crystal & space group & functional & remark & mean altermagnetic splitting in HSE06 [eV] \\
\hline
dolomite-type MnSn(BO$_{3}$)$_{2}$ & - & a test of r²SCAN+U's magnetic order (no splitting calculated) & - & 0.000 \\
monoclinic RuO$_{2}$F & No. 15 & a test of r²SCAN's magnetic order (no splitting calculated) & - & 0.000 \\
K3Mg2Cr2F12 & C2/c & a test of r²SCAN+U's magnetic order (no splitting calculated) & - & 0.000 \\
NaNiF3 & Pnma & a study of an altermagnet's splitting in HSE06 (with r²SCAN+U's k-mesh correction) & from a coarse k-mesh & 0.005 \\
orthorhombic La$_{2}$Co$_{2}$O$_{5}$ & No. 62 & a study of an altermagnet's splitting in HSE06 (with r²SCAN+U's k-mesh correction) & from a coarse k-mesh & 0.013 \\
orthorhombic NiMnO$_{2}$(OH) & No. 36 & a test of r²SCAN+U's magnetic order (no splitting calculated) & - & 0.000 \\
triclinic CsCr$_{2}$F$_{6}$ & No. 2 & a test of r²SCAN+U's magnetic order (no splitting calculated) & - & 0.000 \\
2H-BaMnO$_{3}$ & No. 194 & a test of r²SCAN's magnetic order (no splitting calculated) & - & 0.000 \\
NaMnSb & P4/nmm & a test of r²SCAN+rVV10's magnetic order (no splitting calculated) & - & 0.000 \\
tetragonal VTcBr$_{6}$ & No. 84 & a test of r²SCAN+U+rVV10's magnetic order (no splitting calculated) & - & 0.000 \\
monoclinic Co$_{2}$O(AsO$_{4}$) & No. 15 & a study of an altermagnet's splitting in HSE06 (with r²SCAN+U's k-mesh correction) & from a coarse k-mesh & 0.056 \\
monoclinic VPO$_{4}$·H$_{2}$O & No. 15 & a test of r²SCAN+U's magnetic order (no splitting calculated) & - & 0.000 \\
orthorhombic Ni$_{3}$Se$_{2}$S & No. 63 & a study of an altermagnet's splitting in HSE06 (with r²SCAN's k-mesh correction) & from a coarse k-mesh & 0.332 \\
NiMnO(PO4) & C2/c & a test of r²SCAN+U's magnetic order (no splitting calculated) & - & 0.000 \\
orthorhombic ZnMn$_{2}$O$_{3}$ & No. 36 & a test of r²SCAN's magnetic order (no splitting calculated) & - & 0.000 \\
tetragonal Mn$_{2}$OTe & No. 123 & a test of r²SCAN's magnetic order (no splitting calculated) & - & 0.000 \\
monoclinic CuCl$_{2}$ & No. 15 & a test of r²SCAN's magnetic order (no splitting calculated) & - & 0.000 \\
LiFe(SeO3)2 & I-42d & a study of an altermagnet's splitting in HSE06 (with r²SCAN+U's k-mesh correction) & from a coarse k-mesh & 0.015 \\
tetragonal LiRuF$_{4}$ & No. 109 & a test of r²SCAN's magnetic order (no splitting calculated) & - & 0.000 \\
orthorhombic LiFeO$_{2}$ & No. 33 & a study of an altermagnet's splitting in HSE06 (with r²SCAN+U's k-mesh correction) & from a coarse k-mesh & 0.022 \\
tetragonal Cu$_{3}$Pd$_{2}$O$_{5}$ & No. 84 & a study of an altermagnet's splitting in HSE06 (with r²SCAN's k-mesh correction) & - & 0.054 \\
Na2AgHgCl6 & P21/c & a test of r²SCAN+rVV10's magnetic order (no splitting calculated) & - & 0.000 \\
Co2O(PO4) & Pnma & a study of an altermagnet's splitting in HSE06 (with r²SCAN+U's k-mesh correction) & from a coarse k-mesh & 0.014 \\
VI3 & P63/mcm & a test of r²SCAN+rVV10's magnetic order (no splitting calculated) & - & 0.000 \\
NaCaNi2F7 & Imma & a study of an altermagnet's splitting in HSE06 (with r²SCAN+U's k-mesh correction) & from a coarse k-mesh & 0.035 \\
tetragonal Fe$_{2}$O(PO$_{4}$) & No. 91 & a study of an altermagnet's splitting in HSE06 (with r²SCAN+U's k-mesh correction) & from a coarse k-mesh & 0.252 \\
orthorhombic K$_{2}$CrO$_{3}$ & No. 63 & a test of r²SCAN's magnetic order (no splitting calculated) & - & 0.000 \\
tetragonal CuFeVS$_{4}$ & No. 112 & a study of an altermagnet's splitting in HSE06 (with r²SCAN's k-mesh correction) & from a coarse k-mesh & 0.102 \\
LiCo2VS4 & Fmm2 & a study of an altermagnet's splitting in HSE06 (with r²SCAN's k-mesh correction) & - & 0.053 \\
tetragonal ZnMnCl$_{4}$ & No. 82 & a test of r²SCAN+U+rVV10's magnetic order (no splitting calculated) & - & 0.000 \\
monoclinic CuMn$_{2}$(HAsO$_{4}$)$_{2}$(OH)$_{2}$ & No. 14 & a test of r²SCAN's magnetic order (no splitting calculated) & - & 0.000 \\
Mn2GeO4 & I-42d & a study of an altermagnet's splitting in HSE06 (with PBEsol's k-mesh correction) & from a coarse k-mesh & 0.032 \\